compound  system  method  remark  stable defect charge at EF − EV = 0, with EV that of a-InGa3Zn2O8 [e]  q at EF = E_CBM of amorphous InGa3Zn2O8 [e]
N-decorated O vacancy near the interface of amorphous Al2O3 on amorphous InGa3Zn2O8  0.7 Å into the amorphous Al2O3 from interface 1  HISS  one site in one model; shallow levels aren't counted; includes a wider rearrangement of the stack; a charge that is stable in HSE06 wasn't tried in r2SCAN; its depth differs with its charge  3  -1
N-decorated O vacancy near the interface of amorphous HfO2 on amorphous InGa3Zn2O8  2.0 Å into the amorphous HfO2 from interface 1  DFT-HSE06  one site in one model; shallow levels aren't counted; includes a wider rearrangement of the stack  4  -1